{"compound": "a shorted capacitor of polar (Pca21) Hf0.5Zr0.5O2 (111) between Ir(111) electrodes", "system": "6 cation planes thick, ordered alloy, fcc Ir strained to fit the film, abrupt single-domain model, polarization counted from cubic fluorite, polarized from bottom to top, with one O vacancy just above cation plane 5 from the bottom (by its place in the cubic fluorite), on a site that is fourfold in the bulk, one per 45 Å², neutral cell, planes counted from the interface that the polarization points away from", "method": "r²SCAN+rVV10", "remark": "not checked against measurements", "defect-induced band shift relative to the Fermi level in cation plane 1 [eV]": -0.12, "defect-induced band shift relative to the Fermi level in cation plane 2 [eV]": -0.29, "defect-induced band shift relative to the Fermi level in cation plane 3 [eV]": -0.53, "defect-induced band shift relative to the Fermi level in cation plane 4 [eV]": -0.79, "defect-induced band shift relative to the Fermi level in cation plane 5 [eV]": -0.62, "defect-induced band shift relative to the Fermi level in cation plane 6 [eV]": -0.30}